Simulation summary

Task: estimate the DFT-PBEsol result for CaLa2O2 in #139 (remark: the magnetic order is undecided).
Answer: maximum atomic magnetic moment μ_max 0.21 μB, magnetic polarization J 0.00 T, absolute spin polarisation at the Fermi level 0.00 % and energetic preference for ferromagnetism over the lowest-lying alternative ordering 0.0 meV per magnetic atom